First-principles data

K₃AuI₂ (space group I4/mmm) by HISS+SOC (remark: without LO-TO splitting) -> maximum zone-center phonon frequency (no LO-TO splitting) 111 cm⁻¹